Computed values

r²SCAN run on Ti3PdC [Cmcm] finished: intensity reflection coefficient at 450 nm = 42 %, intensity reflection coefficient at 550 nm = 48 %, intensity reflection coefficient at 633 nm = 58 %, intensity reflection coefficient at 650 nm = 57 %
r²SCAN run on tetragonal Y2IrPd3Ge4 [P4mm, #99] finished: intensity reflection coefficient at 450 nm = 37 %, intensity reflection coefficient at 550 nm = 45 %, intensity reflection coefficient at 633 nm = 59 %, intensity reflection coefficient at 650 nm = 60 %
r²SCAN run on monoclinic In5Bi [C2/m, #12] finished: intensity reflection coefficient at 450 nm = 83 %, intensity reflection coefficient at 550 nm = 83 %, intensity reflection coefficient at 633 nm = 82 %, intensity reflection coefficient at 650 nm = 81 %
r²SCAN run on orthorhombic YNb2N4 [Cmcm, #63] finished: intensity reflection coefficient at 450 nm = 35 %, intensity reflection coefficient at 550 nm = 37 %, intensity reflection coefficient at 633 nm = 33 %, intensity reflection coefficient at 650 nm = 32 %
r²SCAN run on tetragonal YHf2Ir3 [P4/mmm, #123] finished: intensity reflection coefficient at 450 nm = 41 %, intensity reflection coefficient at 550 nm = 48 %, intensity reflection coefficient at 633 nm = 55 %, intensity reflection coefficient at 650 nm = 56 %
r²SCAN run on tetragonal Sr2AuGa4Al3 [P-4m2, #115] finished: intensity reflection coefficient at 450 nm = 59 %, intensity reflection coefficient at 550 nm = 57 %, intensity reflection coefficient at 633 nm = 52 %, intensity reflection coefficient at 650 nm = 53 %
r²SCAN run on monoclinic Ca3RhGa3 [C2/m, #12] finished: intensity reflection coefficient at 450 nm = 51 %, intensity reflection coefficient at 550 nm = 55 %, intensity reflection coefficient at 633 nm = 56 %, intensity reflection coefficient at 650 nm = 56 %
r²SCAN+rVV10 run on hexagonal Ba2CuAuSb2 [P-6m2, #187] finished: intensity reflection coefficient at 450 nm = 37 %, intensity reflection coefficient at 550 nm = 49 %, intensity reflection coefficient at 633 nm = 51 %, intensity reflection coefficient at 650 nm = 50 %